Calculated properties

With PET-MAD-S 1.6 (machine-learned potential), we obtain for GaLiTiZn (Pmmm, orthorhombic) (remark: without LO-TO splitting) a highest phonon wavenumber at q = 0 (without LO–TO splitting) of 367 cm⁻¹.
With PET-OMat-S (machine-learned potential), we obtain for ordered Ta0.5Nb0.5P (Pmm2, orthorhombic) ((010) in-plane biaxial strain of -0.75%) (remark: without LO-TO splitting) a highest phonon wavenumber at q = 0 (without LO–TO splitting) of 391 cm⁻¹.